formula & symmetry & case & theory & volume per atom [Å³ per atom] \\
\hline
ZrAu4 & I4/m & +2% biaxial strain in the (001) plane & hybrid DFT (HSE06) & 18.1 \\